| formula | space group | theory | evGW0 direct band gap [eV] |
|---|---|---|---|
| LaBN2 | R-3c | evGW0 from r2SCAN | 3.67 |
| ScLaSrSiO6 | F-43m | evGW0 from r2SCAN | 6.26 |